Computed values

r2SCAN+rVV10 predicts that Fm-3m TaN(100) with a P6_3/mcm Zr5Si3(10-10) overlayer has a work of separation (WoS) of 3.21 J/m², a shortest interatomic distance across the interface of 2.17 angstrom and a junction contact potential of 0.579 eV.

r2SCAN+rVV10 with HSE06 band edges gives the C2/m As2Te3(100)/Pm-3m BaSnO3(100) interface a valence band step from BaSnO3 to As2Te3 of 1.30 eV and a conduction band step from BaSnO3 to As2Te3 of -0.616 eV.

r2SCAN+rVV10 gives Pnma GeSe(100) with a Pm-3m TbMg(100) overlayer, fit 3 (remark: this method failed a lab check: work of separation) a work of separation (WoS) of 2.37 J/m².

r2SCAN+rVV10 with HSE06 band edges predicts that the F-43m BP(110)/F-43m CdTe(110) interface has a valence band step from CdTe to BP of 0.132 eV and a conduction band step from CdTe to BP of 0.791 eV.

r2SCAN+rVV10 gives P63/mmc Ti2AlC(0001) on P63mc ZnO(10-10) a shortest interatomic distance across the interface of 2.04 angstrom and an interface dipole barrier of 0.218 eV.

r2SCAN+rVV10 with HSE06 band edges gives the Pnma GaO2H(100)/P-4m2 HgCdTe2(001) [zincblende (100)] interface a valence band step from HgCdTe2 to GaO2H of -3.64 eV and a conduction band step from HgCdTe2 to GaO2H of 1.45 eV.

DFT-r2SCAN gives the (151) surface of Zr2Ga3 (Fdd2) a γ_surf of 1.66 J/m².

r2SCAN+rVV10 with HSE06 band edges gives the Mo(110)/1L PbI2 contact (remark: the sheet didn't stay whole; this method failed a lab check: a barrier's change between two contacts, against spectra) a p-type Schottky barrier height of 1.66 eV.

r2SCAN+rVV10 predicts that R3m MoS2(0001) with a Pm-3m NbIr3(111) overlayer (remark: this method failed a lab check: work of separation) has a work of separation (WoS) of 1.56 J/m².

r2SCAN+rVV10 with HSE06 band edges predicts that the R-3m RbLaS2(10-11)/Fd-3m Si(100) interface, fit 3 has a valence band step from Si to RbLaS2 of -1.74 eV and a conduction band step from Si to RbLaS2 of 0.572 eV.

r2SCAN+rVV10 predicts that Fm-3m MgO(100) with a Pm-3m CsBr(110) overlayer, fit 2 has a work of separation (WoS) of 0.327 J/m², a shortest interatomic distance across the interface of 3.09 angstrom and an interface dipole barrier of -0.200 eV.

r2SCAN+rVV10 gives I4/mmm TiGa3(112) with an I4/mmm TiAl3(112) overlayer a work of separation (WoS) of 3.45 J/m², a shortest interatomic distance across the interface of 2.65 angstrom and a junction contact potential of 0.0902 eV.

r2SCAN+rVV10 with HSE06 band edges gives Fm-3m Pd(100) on top of P-6m2 GaSe(0001) (remark: this method failed a lab check: a barrier's change between two metals on one substrate) an n-type Schottky barrier height of 0.909 eV and a p-type Schottky barrier height of 0.872 eV.

HSE06 with spin–orbit coupling predicts that the Ga0.6875In0.3125As–In0.3125Al0.375Ga0.3125As heterointerface on Ga0.6875In0.3125As(110) has a conduction band step from Ga0.6875In0.3125As to In0.3125Al0.375Ga0.3125As of 0.389 eV, a valence band step from In0.3125Al0.375Ga0.3125As to Ga0.6875In0.3125As of 0.196 eV, a calculated band gap of Ga0.6875In0.3125As of 0.798 eV and a calculated band gap of In0.3125Al0.375Ga0.3125As of 1.38 eV.

DFT-r2SCAN predicts that NiCuAl (Cmcm) has a cell volume per atom of 11.7 A^3/atom.

r2SCAN+rVV10 predicts that P63/mmc Nb2GaC(0001) on Fm-3m HfN(100) has a work of separation (WoS) of 2.89 J/m², a shortest interatomic distance across the interface of 2.71 angstrom and a junction contact potential of 2.55 eV.